First-principles data

## Al$_8$HfY$_3$ [R3m]
r²SCAN results
Y 4d electron count per atom (filled states): 2.3
DOS-weighted average of E − E$_F$ over occupied Y 4d states: -1.90 eV
Hf 5d electron count per atom (filled states): 3.0
DOS-weighted average of E − E$_F$ over occupied Hf 5d states: -1.64 eV
Al 3p electron count per atom (filled states): 2.3
DOS-weighted average of E − E$_F$ over occupied Al 3p states: -3.26 eV

## ZnPt$_9$Sb$_2$ [P4/mmm]
r²SCAN results
DOS at E$_F$ with SOC: 0.43 per eV per atom

## YTaIr2Sb2 [Pmn21]
r²SCAN results
Sb 5s electron count per atom (filled states): 1.5
centre of gravity of the occupied Sb 5s states with respect to the top of the valence band: -10.20 eV
Sb 5p electron count per atom (filled states): 3.5
centre of gravity of the occupied Sb 5p states with respect to the top of the valence band: -3.68 eV

## Zn$_2$KCs$_3$Br$_8$ [P$\bar{3}$m1]
r2SCAN+rVV10 results
m$_e$*: 0.37 m_0

## PtFeW$_2$ [I4/mmm]
r²SCAN results
nearest-neighbour bond length d(Fe–Pt): 2.67 Å
shortest W–W distance: 2.67 Å

## CsTlCdBr4 [P21/m]
r2SCAN+rVV10 shifted to the HSE06 gap results
refractive index at 589 nm for light polarized along b: 1.94
index of refraction at 589 nm approximately perpendicular to the bc-plane: 1.96
principal index of refraction at λ = 589 nm with vibration direction 4° from c: 2.01

## Al$_2$Au$_2$MgCa [P$\bar{3}$m1]
r²SCAN results
plasma frequency ω$_p$: 5.99 eV
Fermi-surface rms average of v$_F$: 9.28 ×10⁵ m/s
ρλ: 13.2 ×10⁻¹⁶ Ω m²
lowest Drude plasma frequency: 3.44 eV
maximum plasma energy ħω_p: 6.92 eV
figure of merit ρλ along the optimal transport axis: 10.3 ×10⁻¹⁶ Ω m²

## PbZnCa [P6$_3$/mmc]
r²SCAN results
DOS at E$_F$ with SOC: 0.11 per eV per atom

## ZnCu$_2$MgSr$_2$ [Ibam]
r²SCAN results
Bader volume averaged over Sr sites: 23.7 Å^3
Bader volume averaged over Mg sites: 8.8 Å^3
Bader volume averaged over Cu sites: 36.0 Å^3
Bader volume averaged over Zn sites: 20.6 Å^3

## BiLaSrBaO$_6$ [P$\bar{1}$]
r²SCAN results
DOS effective mass m$_d$* of the conduction band: 0.66 m_0
300 K effective density of conduction-band states N$_C$: 1.3e+19 cm⁻³
spacing of the two lowest CBs: 0.06 eV
hole effective mass: 4.4 m_0
hole density-of-states effective mass: 6.2 m_0
effective valence band density of states (300 K): 3.8e+20 cm⁻³

## Pd$_3$Y$_7$ [P6$_3$mc]
r²SCAN results
magnetization M: 0.26 μB per atom

## UCdLi$_2$S$_4$ [P2/m]
r²SCAN results
Bader volume averaged over Li sites: 3.9 Å^3
Bader volume averaged over Cd sites: 16.5 Å^3
Bader volume averaged over U sites: 19.1 Å^3
Bader volume averaged over S sites: 29.2 Å^3

## Al$_2$Ag$_8$Mg [C2/m]
r²SCAN results
Ag 4d contribution to N(E$_F$) in states per eV per Ag atom: 0.040
Al 3p contribution to N(E$_F$) in states per eV per Al atom: 0.46

## UNa$_2$KF$_6$ [R3]
r2SCAN+U results
VB1–VB2 splitting in the spin channel of the VBM: 0.03 eV

## Nd5Ni6In11 [Cmmm]
r²SCAN results
In 5p electron count per atom (filled states): 2.2
DOS-weighted average of E − E$_F$ over occupied In 5p states: -2.99 eV

## GaRhTaO6 [P42nm]
r²SCAN results
calculated band-gap energy: 0.20 eV

## TaHg$_2$Br$_5$ [I4mm]
HSE results
calculated direct gap E$_g$^dir: 0.15 eV
bandgap calculated with spin–orbit coupling (SOC): 0.10 eV
calculated direct band gap with SOC: 0.12 eV

## AlCo$_2$Si [P4/mmm]
r²SCAN results
enthalpy of formation: -0.52 eV per atom

## Tl$_4$RbBr$_2$Cl$_3$ [Immm]
r2SCAN+rVV10 results
m$_e$* along b: 0.38 m_0
electron mass parallel to the a-axis: 0.42 m_0
electron effective mass along the c axis: 3.1 m_0

## Sn$_2$Au$_4$MgCa [R$\bar{3}$m]
r²SCAN results
N(E$_F$): 0.30 per eV per atom

## Ca2AcUO6 [R3]
r2SCAN+U results
zz component of the Ac electric-field-gradient tensor in its principal axis system: 25.1 ×10²¹ V/m²
asymmetry parameter of the electric field gradient at Ac: 0.00

## AgMg$_8$ [I4/mmm]
r²SCAN results
width of the hyperbolic region: 0.00 eV
interband ε$_2$ averaged over 800–2500 nm: 51

## VAgKBr$_6$ [C2]
r2SCAN+U+rVV10 results
DOS effective mass m$_d$* of the conduction band: 9.4 m_0
300 K effective density of conduction-band states N$_C$: 7.2e+20 cm⁻³
energy separation to the next conduction band of the same spin: 0.75 eV
hole effective mass: 4.1 m_0
hole density-of-states effective mass: 4.1 m_0
effective valence band density of states (300 K): 2.1e+20 cm⁻³

## MnHCl$_3$ [P$\bar{1}$]
r2SCAN+U+rVV10 shifted to the HSE06 gap results
threshold energy for direct absorption of 1 per micrometer: 5.55 eV
calculated absorption onset energy minus bandgap: 0.83 eV
threshold energy for direct absorption of 10 per micrometer: 6.50 eV
absorption coefficient at 589 nm from direct transitions: 0.00 per μm
ideal solar conversion efficiency of a 0.5 micron thick PV cell without phonon-assisted absorption: 0.0 %

## BiAuAg$_4$ [Pmma]
r²SCAN results
Bader volume averaged over Ag sites: 18.4 Å^3
Bader volume averaged over Au sites: 21.6 Å^3
Bader volume averaged over Bi sites: 26.7 Å^3

## Zn3Ga2Al3 [Immm]
r²SCAN results
real dielectric function ε$_1$(633 nm): -45
ε$_2$ at 633 nm: 37

## GaNaCs$_2$Cl$_6$ [P$\bar{3}$m1]
r2SCAN+rVV10 results
zz component of the Cl electric-field-gradient tensor in its principal axis system: 12.5 ×10²¹ V/m²
asymmetry parameter of the electric field gradient at Cl: 0.12
size of the Cl NMR quadrupolar coupling C$_Q$: 24.8 MHz
highest pure quadrupole resonance frequency of chlorine: 12.4 MHz

## Ru$_5$V$_2$As [Pbam]
r²SCAN results
elastic tensor component C$_{44}$: 179 GPa
elastic tensor component C$_{55}$: 179 GPa
elastic tensor component C$_{66}$: 102 GPa

## Pu$_2$AgK$_2$S$_6$ [C2/m]
r2SCAN+rVV10 results
magnetization M: 0.64 μB per atom

## CmI$_2$Cl [C2/m]
r2SCAN+rVV10 results
mean atomic volume: 41.6 Å³ per atom

## Sn$_2$InCeBr$_8$ [P2/m]
r2SCAN+U results
Sn 5s electron count per atom (filled states): 2.0
centre of gravity of the occupied Sn 5s states with respect to the top of the valence band: -5.64 eV
Sn 5p electron count per atom (filled states): 1.4
Br 4p electron count per atom (filled states): 5.4
centre of gravity of the occupied Br 4p states with respect to the top of the valence band: -2.71 eV

## Zn$_4$AgHf [P4/mmm]
r²SCAN results
modulus of rigidity: 48.2 GPa
Young's modulus of elasticity: 126 GPa
Poisson ratio: 0.31
ρ$_{calc}$: 9.68 g/cc
hydrostatic bulk modulus: 109 GPa
elastic anisotropy (universal index): 1.7